DFT (r2SCAN) run on FePtSb₄ in P2/m finished: magnitude of the spin contribution to the iron magnetic moment in the presence of SOC = 1.57 μ_B